The V<sub>Si</sub>-H<sub>i</sub> complex in 3C-SiC (space group #216) (3C polytype, -1 charge state, S = 1, approximately C_3v symmetry) was studied in HSE06 (remark: such values missed their lab check; not corrected for spin contamination), where its electron spin dipole-dipole part of the fine-structure parameter D equals 1909 MHz and its spin-spin ZFS parameter abs(E<sub>SS</sub>) equals 0.00 MHz.

The Ge<sub>Si</sub>-V<sub>Si</sub> complex in Si-I (spin-3/2 defect with charge -1 in a roughly C_3v configuration) was studied in HSE06 (remark: such values missed their lab check; the ground state is unsure; not corrected for spin contamination; values under 150 MHz may be the supercell's), where its electron spin dipole-dipole part of the fine-structure parameter D equals 110 MHz and its spin-spin ZFS parameter abs(E<sub>SS</sub>) equals 0.00 MHz.